DFT results

magnesium mercury selenide MgHgSe2 (R3m), (11-20) surface, film thickness 10.7 Å; DFT (PBEsol); specific surface energy 0.35 J/m2
L11 NiCu (R-3m), (10-10) surface, 3.6 Å film; PET-OMat-S (machine-learned potential); specific surface energy 2.06 J/m2
intermetallic PdAu (Pm-3m), (110) surface, film thickness 11.4 Å; rev-vdW-DF2 (remark: doubtful: it includes the strain energy of another functional's geometry); specific surface energy 1.48 J/m2
NiSi (Pmmn), (010) surface, 9.8 Å film; r2SCAN meta-GGA (remark: doubtful: it includes the strain energy of another functional's geometry); specific surface energy 1.80 J/m2
half-Heusler hafnium nickel stannide (F-43m), (110) surface, film thickness 8.6 Å; PW91 (remark: doubtful: it includes the strain energy of another functional's geometry); specific surface energy 2.02 J/m2
AlN (aluminium nitride), (11-20) surface, film thickness 9.4 Å; DFT (PBEsol) (remark: doubtful: it includes the strain energy of another functional's geometry); specific surface energy 2.38 J/m2
hafnium titanium vanadium nitride HfTiVN3 (Imm2), (010) surface, film thickness 4.4 Å; DFT (PBE); specific surface energy 1.22 J/m2
strontium palladium germanide SrPd2Ge2 (I4/mmm), (100) surface, film thickness 6.5 Å; r2SCAN meta-GGA; specific surface energy 0.98 J/m2
hafnium titanium tantalum nitride HfTiTaN3 (P3m1), (11-20) surface, film thickness 7.7 Å; PET-OMAD-S (machine-learned potential); specific surface energy 2.59 J/m2
yttrium scandium gallium nitride Y2ScGaN4 (Cm), (010) surface, film thickness 6.5 Å; MACE-MPA-0 (machine-learned potential); specific surface energy 1.21 J/m2
ScAlN2 (P4/mmm), (110) surface, 4.3 Å film; DFT (PBE); specific surface energy 1.03 J/m2
intermetallic WMo4 (Fmmm), (010) surface, film thickness 8.9 Å; PET-MAD-S 1.6 (machine-learned potential); specific surface energy 3.09 J/m2
AgO (silver monoxide) (I4_1/a), (001) surface, film thickness 9.2 Å; DFT (PBE) (remark: doubtful: it includes the strain energy of another functional's geometry); specific surface energy 0.59 J/m2
chalcopyrite cadmium germanium diarsenide, (110) surface, film thickness 12.6 Å; DFT (PBEsol); specific surface energy 0.57 J/m2
RuNiAl2 (P4/mmm), (110) surface, 6.3 Å film; DFT (PBE); specific surface energy 1.94 J/m2
intermetallic AuAlGa (F-43m), (110) surface, film thickness 10.6 Å; WC (remark: doubtful: it includes the strain energy of another functional's geometry); specific surface energy 1.12 J/m2
intermetallic TaMo (Cmmm), (100) surface, film thickness 9.7 Å; DFT (PBE); specific surface energy 3.22 J/m2
bcc elemental tantalum, (110) surface, film thickness 9.3 Å; DFT (PBEsol); specific surface energy 2.57 J/m2; vs experimental value: Ta (Im-3m): mean surface energy 2.5 J/m² (at the melting point)
C54 titanium disilicide, (001) surface, film thickness 10.7 Å; WC (remark: doubtful: it includes the strain energy of another functional's geometry); specific surface energy 2.12 J/m2
wurtzite magnesium telluride (P6_3mc), (10-10) surface, film thickness 4.0 Å; MACE-MPA-0 (machine-learned potential); specific surface energy 0.26 J/m2
Li2CdZnP2 (R3m), (11-20) surface, 8.4 Å film; WC; specific surface energy 0.70 J/m2
D023 zirconium trialuminide, (100) surface, film thickness 8.0 Å; DFT (PBE) (remark: doubtful: it includes the strain energy of another functional's geometry); specific surface energy 1.75 J/m2
ThSb2 (thorium diantimonide) (P4/nmm), (100) surface, film thickness 8.7 Å; r2SCAN meta-GGA; specific surface energy 1.05 J/m2
polar orthorhombic hafnium dioxide (Pca2_1), (100) surface, film thickness 5.3 Å; SevenNet-l3i5+D3(BJ) (machine-learned potential); specific surface energy 1.42 J/m2